At the OFR2 level, Hf2TaN (Cmmm, orthorhombic) shows a density of states within about 0.2 eV of the Fermi energy of 0.419 states/eV per atom.
According to r²SCAN+SOC, In3AuP4 (I-42m, tetragonal) has a density of states within about 0.2 eV of the Fermi energy of 0.511 states/eV per atom.
At the TM level, Nb4InC2P (P-6m2, hexagonal) shows a density of states within about 0.2 eV of the Fermi energy of 0.423 states/eV per atom.
At the r²SCAN-L level, Pt2CuAl (P4/mmm, tetragonal) shows a density of states within about 0.2 eV of the Fermi energy of 0.194 states/eV per atom and an average Fermi velocity of 5.919 10⁵ m/s.
At the MS-PBEl level, Sn2Si2CGe3 (Amm2, orthorhombic) shows a density of states within about 0.2 eV of the Fermi energy of 0.121 states/eV per atom.
At the r2SCAN meta-GGA level, Hf2AlO (P63/mmc) (on the lattice of Ti2AlO) shows a density of states within about 0.2 eV of the Fermi energy of 0.369 states/eV per atom.
According to rVV10, BaCu2Sn2 (C2/m, monoclinic) has a density of states within about 0.2 eV of the Fermi energy of 0.479 states/eV per atom.
At the optB88-vdW level, VFe2ZnN (P4/mmm, tetragonal) (remark: not the ground state) shows a density of states within about 0.2 eV of the Fermi energy of 1.132 states/eV per atom, a degree of spin polarisation around EF of 14.47 % and a maximum local spin moment of 1.093 μB.
According to HSE06 hybrid DFT, Zr3Au2Cd (P4/mmm, tetragonal) has a density of states within about 0.2 eV of the Fermi energy of 0.794 states/eV per atom, an elastic modulus C11 of 82.49 GPa, an elastic modulus C12 of 144.4 GPa, an elastic modulus C13 of 107.8 GPa, an elastic modulus C33 of 162.7 GPa and an elastic modulus C44 of 71.77 GPa.
According to TM, Zr2VAl3 (R-3m, rhombohedral) (under uniaxial strain of +2.4% in the [0001] direction, other dimensions fixed) has a density of states within about 0.2 eV of the Fermi energy of 0.868 states/eV per atom, a degree of spin polarisation around EF of -7.15 % and a maximum local spin moment of 0.722 μB.
At the PBEsol+D3(BJ) level, AgSb3 (P4/mmm) shows a density of states within about 0.2 eV of the Fermi energy of 0.470 states/eV per atom and an average Fermi velocity of 9.440 10⁵ m/s.
At the SCAN level, YScSn (P4/nmm, tetragonal) shows a density of states within about 0.2 eV of the Fermi energy of 0.759 states/eV per atom.
According to HSE06+D3(BJ), Au2P2TeSe3 (P1) has a density of states within about 0.2 eV of the Fermi energy of 0.078 states/eV per atom, an isotropic shear modulus μ (Hill approximation) of 21.38 GPa, a Hill-averaged Young's modulus of 55.04 GPa and a ν (Hill average) of 0.287.
At the rev-vdW-DF2 level, PdAuCuZn (Pmmm, orthorhombic) shows a density of states within about 0.2 eV of the Fermi energy of 0.199 states/eV per atom and an average Fermi velocity of 6.952 10⁵ m/s.
According to optB86b-vdW, TiSn2Se6 (C2/m, monoclinic) (-3.6% axial strain in the [010] direction) has a density of states within about 0.2 eV of the Fermi energy of 0.316 states/eV per atom, an energy relative to the unstrained structure of 5.547 meV atom⁻¹ and a uniaxial normal stress (compression negative) of -2.348 GPa.
According to r2SCAN meta-GGA, YRu2SiP (I4mm, tetragonal) has a density of states within about 0.2 eV of the Fermi energy of 0.317 states/eV per atom.